Relaxed structures from a DFT study of P on Ge's site at the 90° Shockley partial in Ge (Fd-3m)

They can include metastable forms and reference structures, such as a clean host or a free molecule. Learned potentials proposed many of the starting structures, and made any amorphous part.

The defect in the dipole's cell (Ge575P, charge +1), relaxed in r2SCAN:
576
Lattice="19.6666 -19.7399 -0.006 21.9507 19.7399 -0.0039 0 0 16.0607" pbc="T T T"
Ge 17.187 -13.555 0.05
Ge 24.104 -13.559 0.039
Ge 19.499 -12.734 0.038
Ge 26.371 -12.692 0.027
Ge 12.456 -10.278 0.036
Ge 19.464 -10.272 -0.007
Ge 14.796 -9.446 -0.001
Ge 32.078 6.056 0.048
Ge 27.414 9.457 -0.003
Ge 29.753 10.292 0.033
Ge 15.841 12.697 0.031
Ge 22.711 12.746 0.039
Ge 18.106 13.568 0.042
Ge 25.023 13.567 0.049
Ge 21.936 -16.855 0.101
Ge 17.293 -16.016 0.094
Ge 7.799 -6.943 0.057
Ge 10.131 -6.039 0.05
Ge 10.118 -3.517 0.072
Ge 33.177 -3.023 0.13
Ge 5.273 -2.868 0.116
Ge 36.937 2.883 0.108
Ge 9.039 3.028 0.115
Ge 32.094 3.533 0.07
Ge 4.539 3.728 0.101
Ge 34.412 6.957 0.051
Ge 18.003 16.021 0.098
Ge 24.917 16.029 0.095
Ge 20.272 16.868 0.104
Ge 39.627 -0.411 0.197
Ge 2.583 0.424 0.204
Ge 4.938 -0.408 0.27
Ge 37.272 0.424 0.264
Ge 9.485 0.65 0.549
Ge 32.739 -0.654 0.557
Ge 30.35 -0.691 1.504
Ge 11.861 0.667 1.491
P 29.909 -3.044 1.846
Ge 16.445 -0.412 1.762
Ge 23.395 -0.4 1.821
Ge 18.806 0.417 1.824
Ge 25.754 0.431 1.759
Ge 29.775 -10.23 1.934
Ge 32.097 -7.101 1.927
Ge 25.232 -6.975 1.936
Ge 20.665 -6.16 1.94
Ge 27.55 -6.195 1.912
Ge 20.777 -3.699 1.897
Ge 27.631 -3.743 1.864
Ge 13.73 -3.627 1.898
Ge 16.134 -2.861 1.89
Ge 23.11 -2.852 1.885
Ge 19.098 2.868 1.886
Ge 26.072 2.878 1.888
Ge 12.306 3.048 1.862
Ge 28.476 3.639 1.893
Ge 21.43 3.712 1.897
Ge 14.619 3.756 1.875
Ge 14.678 6.195 1.917
Ge 21.542 6.174 1.94
Ge 16.979 6.997 1.94
Ge 10.12 7.096 1.935
Ge 12.433 10.225 1.939
Ge 22.96 -12.727 2.04
Ge 15.973 -10.268 2.011
Ge 22.922 -10.269 1.992
Ge 18.302 -9.451 1.995
Ge 11.289 -9.419 2.044
Ge 25.216 -9.426 1.979
Ge 18.334 -6.986 1.951
Ge 11.303 -6.909 2.046
Ge 34.366 -6.255 2.041
Ge 13.663 -6.112 1.959
Ge 28.547 6.125 1.957
Ge 7.848 6.254 2.046
Ge 30.906 6.924 2.042
Ge 23.872 6.999 1.95
Ge 17.001 9.442 1.983
Ge 30.92 9.434 2.042
Ge 23.907 9.464 1.996
Ge 19.291 10.285 1.995
Ge 26.237 10.28 2.01
Ge 19.254 12.741 2.043
Ge 18.483 -16.844 2.11
Ge 20.774 -16.015 2.1
Ge 13.674 -13.579 2.068
Ge 20.665 -13.557 2.051
Ge 15.999 -12.74 2.051
Ge 6.586 -6.144 2.07
Ge 34.316 -3.825 2.111
Ge 6.505 -3.669 2.11
Ge 36.53 -2.88 2.113
Ge 8.825 -2.767 2.12
Ge 33.391 2.792 2.113
Ge 5.686 2.895 2.12
Ge 35.71 3.687 2.102
Ge 7.909 3.823 2.111
Ge 26.212 12.754 2.05
Ge 21.546 13.572 2.053
Ge 21.435 16.029 2.103
Ge 23.727 16.858 2.111
Ge 1.47 -0.418 2.205
Ge 40.74 0.432 2.197
Ge 36.162 -0.429 2.295
Ge 6.048 0.444 2.301
Ge 8.428 -0.325 2.486
Ge 33.782 0.352 2.486
Ge 12.927 -0.31 3.574
Ge 29.263 0.297 3.591
Ge 26.867 -0.409 3.744
Ge 15.325 0.427 3.744
Ge 19.925 -0.416 3.837
Ge 22.278 0.432 3.837
Ge 28.628 -9.455 3.944
Ge 28.624 -7.036 3.932
Ge 30.932 -6.327 3.9
Ge 24.118 -6.147 3.941
Ge 30.937 -3.912 3.866
Ge 17.284 -3.696 3.904
Ge 24.239 -3.691 3.881
Ge 19.645 -2.87 3.9
Ge 26.566 -2.853 3.872
Ge 12.559 -2.76 3.897
Ge 29.657 2.76 3.878
Ge 15.669 2.873 3.874
Ge 22.563 2.886 3.9
Ge 17.987 3.698 3.898
Ge 24.923 3.711 3.903
Ge 11.257 3.931 3.895
Ge 18.091 6.157 3.942
Ge 11.261 6.332 3.931
Ge 13.576 7.034 3.93
Ge 13.58 9.453 3.95
Ge 26.371 -12.691 4.042
Ge 19.464 -10.272 4.008
Ge 26.336 -10.257 3.992
Ge 14.796 -9.446 4.014
Ge 21.776 -9.445 3.995
Ge 14.825 -6.962 3.971
Ge 21.805 -6.985 3.951
Ge 17.179 -6.162 3.954
Ge 25.028 6.177 3.953
Ge 20.401 6.996 3.953
Ge 27.383 6.973 3.969
Ge 20.434 9.457 3.997
Ge 27.414 9.458 4.013
Ge 15.871 10.262 3.996
Ge 22.745 10.285 4.009
Ge 29.753 10.292 4.048
Ge 15.841 12.695 4.05
Ge 21.936 -16.854 4.117
Ge 17.293 -16.015 4.109
Ge 17.187 -13.555 4.065
Ge 24.104 -13.558 4.054
Ge 19.499 -12.734 4.053
Ge 12.456 -10.279 4.051
Ge 7.798 -6.943 4.072
Ge 10.131 -6.039 4.066
Ge 10.118 -3.517 4.088
Ge 33.161 -2.991 4.097
Ge 5.273 -2.868 4.132
Ge 36.937 2.884 4.125
Ge 9.038 3.028 4.131
Ge 32.095 3.529 4.082
Ge 4.539 3.728 4.116
Ge 32.078 6.053 4.062
Ge 34.411 6.956 4.066
Ge 22.711 12.746 4.054
Ge 18.106 13.569 4.057
Ge 25.023 13.567 4.064
Ge 18.004 16.022 4.117
Ge 24.917 16.029 4.111
Ge 20.272 16.868 4.121
Ge 39.625 -0.411 4.211
Ge 2.583 0.424 4.219
Ge 4.938 -0.408 4.285
Ge 37.27 0.424 4.28
Ge 32.723 -0.618 4.563
Ge 9.485 0.65 4.565
Ge 30.352 -0.647 5.52
Ge 11.861 0.667 5.506
Ge 16.446 -0.411 5.777
Ge 23.397 -0.402 5.836
Ge 18.806 0.416 5.839
Ge 25.754 0.429 5.781
Ge 32.083 -7.071 5.937
Ge 27.526 -6.187 5.932
Ge 20.787 -3.698 5.906
Ge 27.582 -3.748 5.896
Ge 13.73 -3.627 5.913
Ge 29.885 -3.022 5.864
Ge 16.134 -2.861 5.905
Ge 23.126 -2.855 5.892
Ge 19.098 2.868 5.902
Ge 26.075 2.876 5.901
Ge 12.306 3.048 5.878
Ge 28.482 3.627 5.903
Ge 21.43 3.712 5.913
Ge 14.619 3.756 5.891
Ge 14.678 6.195 5.933
Ge 12.426 10.248 5.945
Ge 15.973 -10.268 6.026
Ge 22.916 -10.276 6.008
Ge 29.775 -10.227 5.951
Ge 18.303 -9.451 6.01
Ge 25.207 -9.435 5.995
Ge 18.336 -6.986 5.965
Ge 25.226 -6.99 5.954
Ge 20.667 -6.16 5.954
Ge 34.357 -6.242 6.049
Ge 13.663 -6.113 5.974
Ge 28.549 6.117 5.966
Ge 21.542 6.173 5.956
Ge 16.979 6.997 5.956
Ge 23.872 6.999 5.966
Ge 10.12 7.099 5.95
Ge 17.001 9.442 5.999
Ge 23.907 9.465 6.011
Ge 19.291 10.286 6.01
Ge 26.237 10.28 6.025
Ge 18.481 -16.846 6.126
Ge 20.772 -16.017 6.116
Ge 13.673 -13.581 6.084
Ge 20.663 -13.56 6.067
Ge 15.998 -12.741 6.066
Ge 22.956 -12.731 6.055
Ge 11.289 -9.42 6.059
Ge 11.304 -6.91 6.061
Ge 6.586 -6.144 6.085
Ge 34.276 -3.811 6.108
Ge 6.505 -3.669 6.126
Ge 36.505 -2.882 6.118
Ge 8.825 -2.767 6.136
Ge 33.386 2.783 6.131
Ge 5.687 2.896 6.135
Ge 35.705 3.684 6.118
Ge 7.909 3.825 6.126
Ge 7.849 6.256 6.062
Ge 30.905 6.922 6.057
Ge 30.92 9.433 6.057
Ge 19.253 12.741 6.059
Ge 26.212 12.754 6.066
Ge 21.545 13.572 6.068
Ge 21.435 16.029 6.12
Ge 23.727 16.858 6.127
Ge 1.469 -0.418 6.22
Ge 40.738 0.431 6.212
Ge 36.162 -0.43 6.312
Ge 6.047 0.444 6.316
Ge 8.428 -0.325 6.502
Ge 33.786 0.343 6.503
Ge 12.928 -0.31 7.589
Ge 29.274 0.327 7.598
Ge 26.877 -0.412 7.76
Ge 15.326 0.428 7.761
Ge 28.629 -7.029 7.942
Ge 30.942 -6.323 7.939
Ge 30.952 -3.923 7.897
Ge 17.288 -3.696 7.917
Ge 24.219 -3.688 7.912
Ge 19.651 -2.872 7.912
Ge 26.534 -2.857 7.892
Ge 12.561 -2.76 7.913
Ge 19.927 -0.417 7.852
Ge 22.278 0.43 7.852
Ge 29.653 2.775 7.91
Ge 15.668 2.875 7.891
Ge 22.565 2.884 7.915
Ge 17.988 3.698 7.914
Ge 24.925 3.71 7.917
Ge 11.257 3.932 7.91
Ge 11.261 6.334 7.946
Ge 13.573 7.043 7.941
Ge 19.463 -10.273 8.023
Ge 26.337 -10.257 8.007
Ge 14.796 -9.446 8.029
Ge 21.774 -9.446 8.01
Ge 28.627 -9.447 7.959
Ge 14.826 -6.961 7.986
Ge 21.804 -6.986 7.967
Ge 17.181 -6.162 7.968
Ge 24.114 -6.146 7.956
Ge 18.091 6.157 7.958
Ge 25.029 6.175 7.967
Ge 20.401 6.996 7.969
Ge 27.385 6.968 7.981
Ge 13.574 9.465 7.959
Ge 20.433 9.457 8.013
Ge 27.415 9.454 8.026
Ge 15.866 10.268 8.008
Ge 22.744 10.285 8.025
Ge 21.936 -16.855 8.132
Ge 17.291 -16.017 8.124
Ge 17.186 -13.556 8.08
Ge 24.104 -13.559 8.069
Ge 19.498 -12.735 8.068
Ge 26.37 -12.691 8.058
Ge 12.457 -10.278 8.066
Ge 7.799 -6.944 8.087
Ge 10.131 -6.04 8.081
Ge 10.12 -3.517 8.103
Ge 33.165 -3.012 8.136
Ge 5.272 -2.869 8.148
Ge 36.935 2.881 8.139
Ge 9.039 3.029 8.146
Ge 32.091 3.531 8.099
Ge 4.539 3.728 8.132
Ge 32.079 6.054 8.077
Ge 34.411 6.957 8.082
Ge 29.753 10.291 8.063
Ge 15.834 12.703 8.06
Ge 22.709 12.746 8.07
Ge 18.101 13.571 8.07
Ge 25.022 13.567 8.08
Ge 17.99 16.023 8.124
Ge 24.915 16.028 8.127
Ge 20.262 16.867 8.131
Ge 39.625 -0.411 8.227
Ge 2.581 0.424 8.235
Ge 4.937 -0.408 8.3
Ge 37.271 0.422 8.296
Ge 32.721 -0.635 8.575
Ge 9.485 0.651 8.579
Ge 30.348 -0.656 9.522
Ge 11.861 0.668 9.521
Ge 16.448 -0.412 9.792
Ge 25.757 0.428 9.791
Ge 27.526 -6.185 9.943
Ge 20.777 -3.699 9.927
Ge 27.588 -3.747 9.901
Ge 13.734 -3.627 9.928
Ge 29.897 -3.036 9.888
Ge 16.139 -2.862 9.92
Ge 23.108 -2.854 9.915
Ge 23.398 -0.402 9.852
Ge 18.808 0.415 9.854
Ge 19.1 2.867 9.917
Ge 26.075 2.876 9.918
Ge 12.306 3.049 9.892
Ge 28.478 3.641 9.925
Ge 21.433 3.71 9.928
Ge 14.617 3.762 9.905
Ge 14.674 6.204 9.947
Ge 15.972 -10.269 10.041
Ge 22.915 -10.276 10.023
Ge 29.774 -10.226 9.964
Ge 18.302 -9.452 10.026
Ge 25.206 -9.435 10.009
Ge 32.088 -7.088 9.959
Ge 18.335 -6.987 9.981
Ge 25.226 -6.99 9.967
Ge 20.665 -6.161 9.97
Ge 13.665 -6.113 9.989
Ge 28.547 6.125 9.987
Ge 21.543 6.172 9.971
Ge 16.977 7.001 9.97
Ge 23.873 6.998 9.981
Ge 10.119 7.099 9.965
Ge 16.997 9.446 10.012
Ge 23.907 9.463 10.026
Ge 12.43 10.238 9.969
Ge 19.288 10.288 10.025
Ge 26.239 10.276 10.041
Ge 18.48 -16.847 10.141
Ge 20.771 -16.017 10.131
Ge 13.672 -13.582 10.099
Ge 20.662 -13.561 10.082
Ge 15.998 -12.742 10.081
Ge 22.955 -12.732 10.07
Ge 11.29 -9.42 10.075
Ge 11.305 -6.909 10.076
Ge 34.357 -6.245 10.068
Ge 6.586 -6.145 10.1
Ge 34.296 -3.815 10.13
Ge 6.505 -3.67 10.14
Ge 36.517 -2.883 10.141
Ge 33.385 2.783 10.145
Ge 5.687 2.896 10.15
Ge 35.704 3.683 10.133
Ge 7.909 3.824 10.141
Ge 7.849 6.255 10.077
Ge 30.906 6.923 10.073
Ge 30.921 9.433 10.072
Ge 19.249 12.743 10.073
Ge 26.213 12.751 10.081
Ge 21.542 13.573 10.083
Ge 21.426 16.029 10.133
Ge 23.72 16.857 10.142
Ge 8.825 -2.767 10.15
Ge 1.467 -0.418 10.237
Ge 40.736 0.429 10.229
Ge 36.16 -0.432 10.326
Ge 6.048 0.444 10.331
Ge 8.428 -0.324 10.516
Ge 33.782 0.341 10.508
Ge 12.928 -0.31 11.603
Ge 29.275 0.325 11.598
Ge 26.879 -0.413 11.771
Ge 15.326 0.428 11.773
Ge 30.951 -3.924 11.93
Ge 17.288 -3.696 11.937
Ge 24.219 -3.688 11.925
Ge 19.65 -2.871 11.934
Ge 26.534 -2.857 11.895
Ge 12.56 -2.76 11.927
Ge 19.927 -0.417 11.869
Ge 22.28 0.43 11.868
Ge 29.652 2.772 11.923
Ge 15.668 2.875 11.902
Ge 22.566 2.884 11.932
Ge 17.987 3.699 11.927
Ge 24.926 3.709 11.933
Ge 11.257 3.932 11.925
Ge 19.463 -10.274 12.038
Ge 26.337 -10.258 12.021
Ge 14.796 -9.446 12.045
Ge 21.774 -9.446 12.025
Ge 28.626 -9.447 11.973
Ge 14.826 -6.961 12.002
Ge 21.804 -6.986 11.982
Ge 28.629 -7.029 11.952
Ge 30.941 -6.323 11.954
Ge 17.181 -6.162 11.984
Ge 24.114 -6.146 11.968
Ge 18.091 6.158 11.971
Ge 25.03 6.175 11.984
Ge 11.261 6.333 11.96
Ge 13.573 7.043 11.963
Ge 20.401 6.997 11.982
Ge 27.386 6.966 12.003
Ge 13.574 9.465 11.984
Ge 20.433 9.457 12.026
Ge 27.416 9.453 12.045
Ge 15.867 10.266 12.026
Ge 22.744 10.285 12.038
Ge 21.936 -16.855 12.147
Ge 17.291 -16.017 12.14
Ge 17.186 -13.556 12.095
Ge 24.104 -13.559 12.084
Ge 19.498 -12.735 12.083
Ge 26.37 -12.691 12.072
Ge 12.457 -10.278 12.081
Ge 7.799 -6.944 12.102
Ge 10.131 -6.04 12.096
Ge 10.12 -3.517 12.117
Ge 32.09 3.53 12.113
Ge 4.539 3.728 12.147
Ge 32.079 6.053 12.093
Ge 34.411 6.957 12.096
Ge 29.753 10.291 12.079
Ge 15.835 12.699 12.076
Ge 22.709 12.747 12.084
Ge 18.101 13.57 12.089
Ge 25.022 13.566 12.094
Ge 17.991 16.022 12.148
Ge 24.915 16.028 12.139
Ge 33.166 -3.015 12.15
Ge 5.272 -2.869 12.161
Ge 39.622 -0.412 12.245
Ge 2.583 0.424 12.249
Ge 36.934 2.881 12.155
Ge 9.039 3.029 12.161
Ge 20.263 16.867 12.153
Ge 4.938 -0.408 12.315
Ge 37.266 0.421 12.312
Ge 32.724 -0.638 12.584
Ge 9.485 0.651 12.594
Ge 30.349 -0.651 13.527
Ge 11.861 0.667 13.536
Ge 16.446 -0.411 13.807
Ge 25.758 0.428 13.801
Ge 27.582 -3.75 13.907
Ge 20.786 -3.698 13.948
Ge 13.73 -3.627 13.943
Ge 29.884 -3.023 13.91
Ge 16.134 -2.861 13.935
Ge 23.124 -2.855 13.937
Ge 23.4 -0.402 13.869
Ge 18.806 0.417 13.869
Ge 19.098 2.869 13.931
Ge 26.077 2.875 13.935
Ge 12.306 3.049 13.907
Ge 28.485 3.623 13.947
Ge 21.43 3.712 13.942
Ge 14.619 3.756 13.92
Ge 22.916 -10.276 14.038
Ge 29.774 -10.228 13.976
Ge 18.302 -9.452 14.041
Ge 25.207 -9.436 14.023
Ge 32.081 -7.07 13.981
Ge 18.336 -6.986 13.997
Ge 25.225 -6.991 13.98
Ge 20.667 -6.16 13.986
Ge 27.524 -6.189 13.953
Ge 13.664 -6.112 14.004
Ge 28.55 6.115 14.008
Ge 14.678 6.195 13.961
Ge 21.542 6.174 13.985
Ge 16.978 6.998 13.985
Ge 23.872 6.999 13.996
Ge 10.12 7.098 13.98
Ge 17 9.443 14.027
Ge 23.907 9.464 14.041
Ge 12.425 10.249 13.993
Ge 19.291 10.286 14.04
Ge 20.772 -16.017 14.146
Ge 13.671 -13.583 14.114
Ge 20.663 -13.56 14.097
Ge 15.998 -12.743 14.097
Ge 22.956 -12.731 14.085
Ge 15.972 -10.269 14.057
Ge 11.289 -9.42 14.09
Ge 11.304 -6.91 14.091
Ge 34.359 -6.25 14.086
Ge 6.586 -6.144 14.115
Ge 34.284 -3.821 14.148
Ge 35.704 3.681 14.148
Ge 7.849 6.256 14.092
Ge 30.906 6.922 14.088
Ge 30.92 9.433 14.087
Ge 26.237 10.28 14.055
Ge 19.253 12.741 14.087
Ge 26.212 12.754 14.096
Ge 21.545 13.572 14.098
Ge 21.435 16.028 14.148
Ge 18.482 -16.846 14.155
Ge 6.505 -3.669 14.155
Ge 36.508 -2.883 14.166
Ge 8.825 -2.767 14.165
Ge 40.739 0.431 14.243
Ge 33.382 2.782 14.162
Ge 5.687 2.896 14.165
Ge 7.909 3.824 14.157
Ge 23.726 16.858 14.156
Ge 1.47 -0.418 14.251
Ge 36.157 -0.432 14.348
Ge 6.048 0.444 14.346
Ge 8.428 -0.325 14.531
Ge 33.773 0.338 14.523
Ge 12.927 -0.31 15.619
Ge 29.277 0.298 15.617
Ge 26.875 -0.406 15.787
Ge 15.326 0.427 15.79
Ge 17.284 -3.696 15.949
Ge 19.645 -2.87 15.946
Ge 12.559 -2.76 15.942
Ge 26.56 -2.85 15.909
Ge 19.925 -0.416 15.883
Ge 22.277 0.432 15.881
Ge 15.669 2.873 15.919
Ge 22.563 2.886 15.945
Ge 17.987 3.698 15.943
Ge 24.923 3.711 15.946
Ge 11.257 3.931 15.94
Ge 26.336 -10.258 16.036
Ge 28.628 -9.457 15.987
Ge 21.776 -9.445 16.04
Ge 14.825 -6.961 16.016
Ge 21.805 -6.985 15.999
Ge 28.622 -7.039 15.961
Ge 30.929 -6.325 15.991
Ge 17.179 -6.162 15.999
Ge 24.117 -6.146 15.983
Ge 30.945 -3.91 15.961
Ge 24.235 -3.69 15.955
Ge 29.661 2.756 15.956
Ge 18.091 6.157 15.987
Ge 25.029 6.177 15.998
Ge 11.261 6.332 15.975
Ge 13.576 7.034 15.973
Ge 20.401 6.996 15.998
Ge 27.383 6.971 16.014
Ge 13.58 9.454 15.992
Ge 20.434 9.457 16.042
Ge 15.87 10.263 16.041
Ge 22.745 10.285 16.054
